r2SCANh run on thallium lead zirconium oxide Tl2Pb2ZrO5 (C2/m, #12) finished: theoretical lowest direct bandgap = 1.94 eV, theoretical electronic band gap E_g with SOC included = 1.84 eV, density = 9.22 g cm⁻³, ΔE vs. competing phases = 58 meV atom⁻¹
DFT-HSE06 run on Y3Sb5O12 (I-43m, #217) finished: theoretical lowest direct bandgap = 4.26 eV, theoretical electronic band gap E_g with SOC included = 4.23 eV
DFT-HSE06 run on Ag3Sn2Si3P6 (I-43m) finished: theoretical lowest direct bandgap = 0.52 eV
HSE06+D3 run on XeF2 (I4/mmm, #139), spin-unpolarized finished: theoretical lowest direct bandgap = 4.74 eV, density = 4.30 g cm⁻³; vs experiment: XeF2 (tetragonal, I4/mmm): density = 4.32 g/cm³ (single crystal, from unit cell, X-ray and neutron diffraction)
DFT-HSE06 run on high-temperature tetragonal NbO(PO4) finished: theoretical lowest direct bandgap = 5.28 eV, theoretical electronic band gap E_g with SOC included = 4.99 eV, density = 3.95 g cm⁻³, ΔE vs. competing phases = 22 meV atom⁻¹
DFT-r2SCAN run on Ti3NbO7N (Cm, #8) finished: theoretical lowest direct bandgap = 2.20 eV
DFT-HSE06 run on Na4Zn3(AsO4)3Cl (P-43n, #218) finished: theoretical lowest direct bandgap = 5.21 eV
DFT-HSE06 run on manganese tin sulfide Mn2SnS4 (Cmmm, #65) finished: theoretical lowest direct bandgap = 1.95 eV, theoretical electronic band gap E_g with SOC included = 1.44 eV
DFT-HSE06 run on palladium platinum sulfide PdPtS2 (Pmna, #53) finished: theoretical lowest direct bandgap = 1.26 eV
HSE06+D3 run on CuSbTeSe (Pnma, #62) finished: theoretical lowest direct bandgap = 1.09 eV, density = 6.62 g cm⁻³, ΔE vs. competing phases = 32 meV atom⁻¹
DFT-HSE06 run on Pb4Al6O12Te (I-43m, #217) finished: theoretical lowest direct bandgap = 3.24 eV
DFT-HSE06 run on TlTbTe2 (R-3m) (remark: 4f levels left out) finished: theoretical lowest direct bandgap = 1.90 eV, theoretical electronic band gap E_g with SOC included = 0.84 eV
r2SCAN+U run on 2H-AgCoO2 (P63/mmc) finished: theoretical lowest direct bandgap = 2.39 eV
DFT-HSE06 run on orthorhombic Y2W3O12 (Pbcn) finished: theoretical lowest direct bandgap = 6.23 eV, theoretical electronic band gap E_g with SOC included = 6.16 eV
DFT-HSE06 run on BaLaAlGeO6 (F-43m) finished: theoretical lowest direct bandgap = 4.80 eV, theoretical electronic band gap E_g with SOC included = 4.79 eV, density = 6.90 g cm⁻³, ΔE vs. competing phases = 128 meV atom⁻¹
DFT-HSE06 run on AlSb (Pbam) finished: theoretical lowest direct bandgap = 1.63 eV; vs experiment: AlSb (zincblende, F-43m): smallest direct gap = 2.32 eV (77 K, optical)